Calculated properties

According to r²SCAN with HSE06's shift, germanium-arsenic-antimony-selenium glass (26 at.% Ge, 17 at.% As, 13 at.% Sb and 44 at.% Se) (remark: a learned potential made the glass; this method failed a lab check: Tauc gap, between like materials) has a computed Tauc gap of 1.03 eV.

At the r²SCAN with HSE06's shift level, Si-B-Al-O glass (cation ratio Si:B:Al = 37:35:28) (remark: a learned potential made the glass) shows a computed Tauc gap of 7.02 eV and a refractive index at 633 nm of 1.490.

According to r²SCAN with HSE06's shift, Hf32.1Mg8O35.3N24.6 glass (remark: a learned potential made the glass) has a computed Tauc gap of 3.52 eV and a refractive index at 633 nm of 2.332.

At the r²SCAN with HSE06's shift level, arsenic-antimony-tellurium glass (34 at.% As, 14 at.% Sb and 52 at.% Te) (remark: a learned potential made the glass; this method failed a lab check: Tauc gap, between like materials) shows a computed Tauc gap of 0.693 eV.

According to r²SCAN with HSE06's shift, Si-Mg-Al-O glass (cation ratio Si:Mg:Al = 39:34:27) (remark: a learned potential made the glass) has a computed Tauc gap of 5.84 eV and a refractive index at 633 nm of 1.608.

At the r²SCAN with HSE06's shift level, germanium-selenium-sulfur glass (27 at.% Ge, 33 at.% Se and 40 at.% S) (remark: a learned potential made the glass; this method failed a lab check: Tauc gap, between like materials) shows a computed Tauc gap of 2.00 eV.

According to r²SCAN with HSE06's shift, germanium-arsenic-tellurium glass (35 at.% Ge, 17 at.% As and 48 at.% Te) (remark: a learned potential made the glass; this method failed a lab check: Tauc gap, between like materials) has a computed Tauc gap of 0.527 eV.

According to r²SCAN with HSE06's shift, amorphous Si71Zr23P6 oxide (remark: a learned potential made the glass) has a computed Tauc gap of 6.00 eV and a refractive index at 633 nm of 1.598.

At the r²SCAN with HSE06's shift level, germanium-arsenic-antimony-tellurium glass (18 at.% Ge, 27 at.% As, 5 at.% Sb and 50 at.% Te) (remark: a learned potential made the glass; this method failed a lab check: Tauc gap, between like materials) shows a computed Tauc gap of 0.662 eV.

At the r²SCAN with HSE06's shift level, Al19.1Hf16.7Si2Zr2O40.3N19.9 glass (remark: a learned potential made the glass) shows a computed Tauc gap of 3.93 eV and a refractive index at 633 nm of 2.098.

At the r²SCAN with HSE06's shift level, germanium-selenium glass (7 at.% Ge and 93 at.% Se) (remark: a learned potential made the glass; this method failed a lab check: Tauc gap, between like materials) shows a computed Tauc gap of 1.63 eV.

According to r²SCAN with HSE06's shift, Si33.8Al3.1B1.9O33N28.1 glass (remark: a learned potential made the glass) has a computed Tauc gap of 5.11 eV and a refractive index at 633 nm of 1.753.

According to r²SCAN with HSE06's shift, amorphous Al43Si34B23 oxide (remark: a learned potential made the glass) has a computed Tauc gap of 6.60 eV and a refractive index at 633 nm of 1.530.

According to r²SCAN with HSE06's shift, Ta-Zr-La-O glass (cation ratio Ta:Zr:La = 43:35:22) (remark: a learned potential made the glass) has a computed Tauc gap of 4.98 eV and a refractive index at 633 nm of 2.140.

According to r²SCAN with HSE06's shift, amorphous Hf48Al25La16Ti11 oxide (remark: a learned potential made the glass) has a computed Tauc gap of 4.34 eV and a refractive index at 633 nm of 2.016.

According to r²SCAN with HSE06's shift, germanium-tellurium-selenium glass (32 at.% Ge, 40 at.% Te and 28 at.% Se) (remark: a learned potential made the glass; this method failed a lab check: Tauc gap, between like materials) has a computed Tauc gap of 0.809 eV.